r2SCAN+rVV10 run on C11H10N4 (space group No. 2) finished: electron density of states mass = 2.9 m_e, effective density of conduction states at 300 K = 1.3e+20 per cm³, distance to the next conduction band = 0.36 eV, hole mass = 6.3 m_e, hole density of states mass = 8.9 m_e, effective density of valence states at 300 K = 6.6e+20 per cm³
r2SCAN+rVV10 run on Ba6AuBi2I3 (space group C2/m) finished: volume = 44.4 Å³/atom
DFT (r2SCAN) run on LaSe5Y4 (space group No. 12) finished: volume = 24.8 Å³/atom
r2SCAN+rVV10 run on Br6Li2RbSc (space group No. 148) finished: distance to the next valence band = 0.00 eV
DFT (r2SCAN) run on Al2Ir2Sc (space group No. 127) finished: states at the Fermi level per eV per atom of its element (Sc 3d) = 0.82, states at the Fermi level per eV per atom of its element (Ir 5d) = 0.32, states at the Fermi level per eV per atom of its element (Al 3p) = 0.22
DFT (r2SCAN) run on Al3Sc (space group No. 139) finished: permittivity at 633 nm (ε1) = 2.1, permittivity at 633 nm (ε2) = 32
DFT (r2SCAN) run on La3Cr2N6 (space group I4/mmm) finished: states at the Fermi level = 0.37 per eV per atom
r2SCAN+rVV10 run on CdCeCsSe3 (space group No. 63) finished: elastic constant (C11) = 58.9 GPa, elastic constant (C12) = 15.3 GPa, elastic constant (C13) = 12.6 GPa, elastic constant (C22) = 30.1 GPa, elastic constant (C23) = 9.8 GPa, elastic constant (C33) = 69.1 GPa
r2SCAN shifted to the HSE06 gap run on Cr4O2SSe (space group No. 6) finished: theoretical onset above band gap = 0.10 eV, onset of direct absorption at 10 per μm = 2.31 eV, direct absorption at 589 nm = 2.7 per μm, efficiency of an ideal solar cell 0.5 μm thick by direct absorption = 19.6 %
DFT (r2SCAN) run on CoErIn5 (space group No. 123) finished: shear modulus = 40.1 GPa, Young's modulus = 103 GPa, Poisson ratio = 0.28, density = 8.75 g/cm³, hydrostatic bulk modulus = 78.6 GPa, universal anisotropy index = 0.06
DFT (r2SCAN) run on In11Mg3 (space group No. 71) finished: electrons per atom (filled shells, In 5s) = 1.3, band centre from the Fermi level (filled shells, In 5s) = -5.04 eV, electrons per atom (filled shells, In 5p) = 2.1, band centre from the Fermi level (filled shells, In 5p) = -3.21 eV
r2SCAN+U run on RbCoInF6 (space group C2/c) finished: distance to the next valence band of its spin = 0.16 eV
r2SCAN+rVV10 run on C21H16NOP (space group P-1) finished: field gradient Vzz (N) = -4.91 ×10²¹ V/m², field gradient's asymmetry (N) = 0.63, quadrupole coupling size (N) = 2.43 MHz, highest NQR line (N) = 2.20 MHz
r2SCAN shifted to the HSE06 gap run on BaO6PdU (space group No. 163) finished: refractive index at 589 nm (across c) = 2.35, refractive index at 589 nm (along c) = 2.11
DFT (r2SCAN) run on CuSb2Zn (space group No. 38) finished: permittivity at 633 nm (ε1) = -5.3, permittivity at 633 nm (ε2) = 11
r2SCAN+rVV10 run on At4CaSr (space group No. 10) finished: theoretical least direct gap = 3.40 eV, theoretical band gap with spin-orbit coupling = 2.55 eV, theoretical least direct gap with spin-orbit coupling = 2.55 eV